compound & symmetry & case & theory & remark & result \\
\hline
tetragonal HfO$_{2}$:Sc,Ta (P42/nmc, 6.25% Sc and 6.25% Ta relative to all cations) & - & no applied stress, one SQS realization with cell contents Hf$_{28}$Sc$_{2}$Ta$_{2}$O$_{64}$ & hybrid DFT (HSE06) & not checked against measurements; the tetragonal cell is distorted, and is tetragonal only on average; the cell is held, and may deform if free & mean optical permittivity 4.47 \\
clean Si(001)-2x1 & - & reaction SiH3CH3(g) → SiH2CH3* + H* (dissociative adsorption; SiH2CH3 goes to the Si atom and H to the Ga atom) at the two atoms of one dimer (bare Si and bare Ga), 2.36 nm² simulation cell & rev-vdW-DF2//r2SCAN+rVV10 & not checked against measurements & adsorption energy before reaction (negative if bound) -0.48 eV; reaction energy (from the separated reactants to the product) -1.23 eV \\
the gas-phase silylation AlF3 + Si2H6 → Al(SiH3)F2 + SiH3F & - & - & ωB97M-V//ωB97X-D3(BJ) & not checked against measurements & activation enthalpy at 298 K (from separated reactants, singlet path) 70.9 kJ/mol \\
SiH2Me2 adsorbed on bare Cu(111) & - & non-dissociative adsorption, θ = 1.14 nm⁻² & r2SCAN+rVV10 & - & shortest bond from adsorbate Si to surface Cu 2.39 Å; shortest bond from adsorbate H to surface Cu 1.60 Å; largest change in Si-H bond length on adsorption 0.205 Å \\
polar orthorhombic (Pca21) ZrO2 with Ti on 6.25% of the cation sites & - & clamped to the polar phase's (001) plane at -1% biaxial strain, in its own lowest orientation, one quasi-random Zr30Ti2O64 cell & DFT (r2SCAN) & not checked against measurements & energy relative to the polar Pca21 film 0.0 meV per formula unit \\
N dangling bond bonded to two Si, close to the interface of Si$_{3}$N$_{4}$ on (001) Si & - & depth 0.7 Å in Si at interface 1, E$_{F}$ at the Si valence-band maximum, relative to isolated H$_{2}$ molecules & HISS & one site in one model; not checked against measurements & formation energy from the H-passivated site (charge +1) 1.96 eV; formation energy from the H-passivated site (charge -1) 2.28 eV \\
methylated amorphous SiO$_{2}$ as a model for SiOCH, with 2.8 Si–CH$_{3}$ nm⁻² and 1.4 OH nm⁻² & - & reaction O-H* + HfCpCl3 → O-Hf(C5H5)Cl2* + HCl (HfCpCl3 = trichloro(cyclopentadienyl)hafnium), 1.45 nm² supercell, gas pressure 10 Pa & transition-state theory on HSE06-D3(BJ)//r2SCAN+rVV10 & r2SCAN+rVV10 missed its lab check on sticking probabilities; one patch of a glass that a learned potential made; the slab may have a lower form & Arrhenius activation energy of the reaction from the adsorbed state (250 °C) 0.36 eV; log10 of the rate constant of the reaction from the adsorbed state in s⁻¹ (250 °C) 9.3; log10 of the reverse rate constant in s⁻¹ (250 °C) 8.8; log10 of the reaction probability per collision (250 °C) -1.7 \\
atomic N adsorbate/Co(0001) system & - & - & r2SCAN+rVV10//rev-vdW-DF2 & the same calculation in rev-vdW-DF2 missed its lab check & formation energy (against NH3(g) and H2(g)) 0.83 eV \\
AlN with 33.3% cation-site Gd doping in the layered-hexagonal (h-BN-type) phase, layers held planar & - & Al$_{32}$Gd$_{16}$N$_{48}$ SQS supercell, one configuration, coherent with wurtzite (0001) at +3% biaxial strain & r2SCAN+rVV10 & not checked against measurements & lattice constant a 3.450 Å; lattice constant c 4.818 Å \\
one F atom replacing one O atom in a-In$_{2}$O$_{3}$ & - & O site, host d(O–In) = 2.12, 2.13, 2.26, 2.36 Å, E$_{F}$ = E$_{CBM}$, μ = ½E(F$_{2}$) and ½E(O$_{2}$) & HSE06 (relaxed in HSE06) & a learned potential made the glass; not checked against measurements; one site in one model & formation energy (charge +1) -1.34 eV; formation energy (charge -1) 2.29 eV \\
amorphous HfO2 with 6.7 OH per nm², then modified (OH replaced by F: 0.8 per nm²) & - & recoil ejection of HfF from the surface, outward momentum normal to the surface imparted to the entire HfF moiety, attached via 6 Hf–O bonds with its Hf lying 1.67 Å beneath the topmost atom, 1.19 nm² simulation cell, 0 K & PBEsol on r2SCAN geometries & not checked against measurements; a learned potential made the glass & frozen-atom removal energy (to take neutral HfF far away with every atom frozen) 20.05 eV \\
polar o-phase (Pca21) ZrO$_{2}$ (110) film with 8 layers of metal ions and vacuum on both sides & - & polar axis along c, 3 HCl adsorbed on each surface per 37 Å² cell & LDA on r2SCAN+rVV10 geometries & not checked against measurements & surface energy (mean of both faces, relative to the crystal and free HCl at 0 K) -0.70 J/m2; energy relative to the bulk monoclinic (P21/c) phase and free HCl at 0 K -162.1 meV per cation; energy of the crystal that it was cut from relative to the bulk monoclinic (P21/c) phase 40.1 meV per cation; energy change from the bare film (per HCl taken up, negative if favorable) -1.871 eV \\
Ru(0001) slab with an ordered (2×2) overlayer of O adatoms in threefold hcp positions (¼ monolayer) & - & surface Ru atom (bonded to H, O and 9 Ru; 1.1 Å below the adsorbate-free surface's top heavy atom; one of 3 alike) beside reacted SiH(NMe2)3 (split into C6H18N3Si (on O) and H (on Ru)), areal coverage of 0.99 per square nanometer & r2SCAN ΔSCF on r2SCAN+rVV10 geometries & its lab check passed, but had no case like this; other products may be lower & core-level Ru 3d5/2 binding energy (from the Fermi level, calibrated to one measured line) 280.05 eV; core-level Ru 3d5/2 binding-energy shift (relative to the substrate's own line) 0.05 eV; initial-state part of the Ru 3d5/2 shift (relative to the substrate's own line) 0.14 eV; final-state (screening) part of the Ru 3d5/2 shift (relative to the substrate's own line) -0.09 eV \\
a-In–Ga–Zn–O with cation ratio In:Ga:Zn = 1:3:6 & - & Ga atom (bonded to 4 O; 3.74 Å from the defect) at interstitial H (charge -1; as H on metal; nearest metals Zn at 1.6 Å, Ga at 2.4 Å, Zn at 2.8 Å, Zn at 2.9 Å and Zn at 3.0 Å) & HSE06 on r2SCAN geometries & such values missed their lab check; a learned potential made the glass; usually not the lowest form at this charge & quadrupole coupling C_Q of ⁷¹Ga -21.6 MHz \\
bare TiSi$_{2}$ (001) substrate (C54 phase) & - & surface Ti atom (bonded to 8 Si, and to 5 C of the adsorbate; 0.5 Å above the adsorbate-free surface's top heavy atom) beside intact adsorbed CoCp2, areal coverage of 0.64 per square nanometer & r2SCAN ΔSCF on r2SCAN+rVV10 geometries & its lab check passed, but had no case like this; the thin slab distorts; the surface is metastable, as it has a lower form; partly dissociated, with a bond stretched by over 18%; its calibration, in a metal, may not carry over & core-level Ti 2p3/2 binding energy (from the Fermi level, calibrated to one measured line) 454.40 eV \\
one titanium atom incorporated on the aluminum sublattice of NiAl at 4.2 Å below the Al/Ni-terminated (110) face & - & - & r2SCAN+rVV10 on rescaled rev-vdW-DF2 geometries & the same calculation in rev-vdW-DF2 missed its lab check on pure metals & substitution energy (Ti taken from solid Ti, Al returned to solid Al) 0.49 eV \\
loss of one I atom from adsorbed AlHI$_{2}$ to the Al/Co-terminated CoAl(110) surface, leaving AlHI* and I* & - & - & RPBE//rev-vdW-DF2 & the barrier may be too low, as DFT didn't follow the whole path & energy of the transition state relative to the gas-phase reactant -1.98 eV \\
the gas-phase dissociative electron attachment e⁻ + GaCl2(NMe2) → GaCl2 + NMe2⁻ & - & - & ωB97M-V//ωB97X-D3(BJ) & not checked against measurements & thermochemical threshold energy at 0 K 2.66 eV \\
BaTiO$_{3}$ perovskite & - & (001) film at +3% biaxial strain, space group Amm2, pseudocubic axes a ≤ b, single domain at 0 K and fixed strain & r2SCAN+rVV10 with PBEsol's Born charges and ε∞ & this method missed its lab check; the cell is polar, so this may be a frozen ferroelectric's response & permittivity between fields of ±1 MV/cm (normal to the film) 70.6; polarization induced by 1 MV/cm (normal to the film) 6.16 μC/cm²; energy density stored at 1 MV/cm (normal to the film) 3.01 J/cm³ \\
wurtzite aluminum nitride & - & Ta$_{\mathrm{Al}}$ defect & DFT (r2SCAN) & the spin is unsure & unpaired electrons (charge +2) 0.0; unpaired electrons (charge +1) 1; unpaired electrons (charge 0) 2; unpaired electrons (charge -1) 3; local moment on the Ta atom (charge +1, in its PAW sphere) 0.64 μB; local moment on the Ta atom (charge 0, in its PAW sphere) 1.19 μB \\
the gas-phase dissociative electron attachment e⁻ + Si(NH2)(NMe2) → Si(NH2) + NMe2⁻ & - & - & ωB97M-V//ωB97X-D3(BJ) & not checked against measurements & thermochemical threshold energy at 0 K 3.31 eV \\
rhodium (Rh) & Fm-3m & tellurium on the rhodium sublattice at the γ$_{us}$ configuration for (111) slip by 1/6[11-2] & RPBE on r2SCAN geometries & not checked against measurements & segregation energy (on the site nearest the fault plane, negative if bound) -0.250 eV \\
amorphous Al$_{2}$O$_{3}$ surface with an OH density of 7.2 nm⁻² & - & reaction [C5H7O2]* + Ru(EtCp)2 → EtCp* + [C5H7O2]Ru(EtCp)* (Ru(EtCp)2 = bis(ethylcyclopentadienyl)ruthenium) at a full inhibitor layer of acetylacetone (enol) (bound by Hacac + OH* → C5H7O2* + H2O; 3.6 per nm²), 1.11 nm² supercell, gas pressure 10 Pa & transition-state theory on ωB97M-V//r2SCAN+rVV10 & not checked against measurements; a surface atom is drawn up, over an unknown barrier; crowded by its periodic images; from a constrained structure, not a true saddle; one patch of a glass that a learned potential made; the final products' energy is unknown; the slab has a lower form; with estimated vibrations & log10 of the net rate per site in s⁻¹, ignoring competing reactions (150 °C) -46.4; log10 of the net rate per site in s⁻¹, ignoring competing reactions (250 °C) -38.0; log10 of the net rate per site in s⁻¹, ignoring competing reactions (350 °C) -32.3 \\
gaseous WF2Cl4⁻ & - & doublet, anion of: tetrachlorodifluorotungsten & ωB97X-D3(BJ) & - & W-F distance (center to ligand) 1.849 Å; W-Cl distance (center to ligand) 2.349 Å; smallest Cl-W-Cl angle 90 degrees; largest Cl-W-Cl angle 180 degrees; Cl-W-F angle 90 degrees; F-W-F angle 180 degrees \\
bare W(110) slab & - & MoOCl4 adsorbed on a full inhibitor layer of butanethiol (bound by BuSH → C4H9* + S* + ½ H2; 2.7 per nm²), less one molecule per cell,, 1.48 nm² periodic slab model & r2SCAN+rVV10 & not checked against measurements & molecular adsorption energy (negative if bound) -5.07 eV \\
first transition state in the aqueous cleavage of the Ti-O bond of Ti(OH)3-OSi(OH)3 (a cluster model of a silicate of Ti) by HCl & - & 3 further explicit waters, etchant at 1 mol/L, its parts already together, a path on which the metal first binds the new group; at this point: Ti-Cl forms & B3LYP-D4/C-PCM & - & Ti-O distance (bond to the leaving group) 1.866 Å; magnitude of the imaginary frequency 136 cm-1; Ti-Cl distance (forming bond) 2.921 Å; angle between the forming bond and the bond to the leaving group 82 degrees \\
wurtzite ZnO with Mg on 50% of the cation sites, with the dopants confined to every second basal plane & - & stress-free, Zn24Mg24O48 cell, single domain & DFT (PBEsol) & not checked against measurements & elastic constant C11 198 GPa; elastic constant C12 112 GPa; elastic constant C13 99 GPa; elastic constant C33 170 GPa; elastic constant C44 43 GPa \\
a-In–Ga–Zn–O with cation ratio In:Ga:Zn = 3:2:1 & - & O atom (bonded to 3 In and 1 Ga at 1.92 to 2.32 Å), pristine, quenched model 1 & HSE06 on r2SCAN geometries & such values missed their lab check; a learned potential made the glass & quadrupole coupling C_Q of ¹⁷O -1.84 MHz \\
wurtzite gallium nitride & P6$_{3}$mc & As$_{\mathrm{Ga}}$ defect, charge state +2 & DFT (r2SCAN) & - & displacement of As from the lattice site 0.00 Å \\
gaseous WFCl2⁻ & - & quintet, anion of: dichlorofluorotungsten & B2GP-PLYP-D3(BJ)//ωB97X-D3(BJ) & the singlet is spin-contaminated, so the true gap may differ much; a ground state's spin is unsure & electronic energy of the singlet relative to the quintet 0.41 eV \\
gas-phase ion-pair formation e⁻ + SeH(NHMe) → SeH⁻ + NHMe⁺ (rearranged) + e⁻ & - & - & PBE0-D3(BJ)//ωB97X-D3(BJ) & not checked against measurements & thermochemical threshold energy at 0 K 6.15 eV \\
gas-phase dissociative ionization e⁻ + AlMe2Br → AlMe2⁺ + Br + 2 e⁻ & - & - & r2SCAN-D4//ωB97X-D3(BJ) & not checked against measurements & thermochemical threshold energy at 0 K 10.79 eV \\